Computed values

Calculations on CuInO5P (No. 62) (T = 300 K) with r2SCAN yield a lattice thermal conductivity κ_L of an individual 100 nm crystallite along the c axis of 2.9 W/m·K.